First-principles data

[PBEsol] a-SiO2 (4.1 OH/nm²), band of the Hf-O stretch of OH bonded to Hf (mixed with the motion of the slab's own bonds; the lower in wavenumber of 2 such; one mode per cell) at the reacting site after the step O-H* + O-Hf(OH)3* → (O)2Hf(OH)2* + H2O (earlier: HfCl4 binds at O-H and loses Cl as HCl, then H2O replaces the grafted group's Cl with OH, releasing HCl (three times)), 1.5 nm² cell (remark: not checked against measurements; one small patch, and a learned potential made the glass; the product may have lower forms; less sure, as it couples to atoms that were held): IR intensity per cell with the field normal to the surface = 6.8 km/mol